Calculated properties

| compound | system | method | remark | result |
|---|---|---|---|---|
| HfNI$_{3}$* + H* -> HfNI$_{2}$* + HI* on Hf/N-terminated HfN (100) | - | harmonic transition-state theory on rev-vdW-DF2 | this method missed its lab check on barriers; freeing the products takes more than this barrier; a much lower path may exist; the path's real top is probably higher; only an estimate, as no saddle converged; a reactant or product has no intact minimum | 200 °C forward rate constant per site at unit coverages, log10(k/s⁻¹) -13.0; 300 °C forward rate constant per site at unit coverages, log10(k/s⁻¹) -8.5; 400 °C forward rate constant per site at unit coverages, log10(k/s⁻¹) -5.3 |
| reaction Al(CH3CH(CH2)CH3)3* → Al(CH3CH(CH2)CH3)2* + CH3CH(CH2)CH3* on Al-terminated θ-CuAl2(001) precovered with 1.6 Me-amd per nm² | 1.83 nm² cell, Me-amd: N,N'-dimethylacetamidinate | harmonic transition-state theory on r2SCAN+rVV10//rev-vdW-DF2 | the same calculation in rev-vdW-DF2 missed its lab check on clean surfaces' barriers; may be too fast, as any rise to the separated fragments isn't counted | log10 k$_{fwd}$ (s⁻¹) at 200 °C 10.6; log10 k$_{fwd}$ (s⁻¹) at 300 °C 10.8; log10 k$_{fwd}$ (s⁻¹) at 400 °C 11.0; common logarithm of the reaction probability per surface collision from the gas phase at 300 °C, layer blocking not included 0.0 |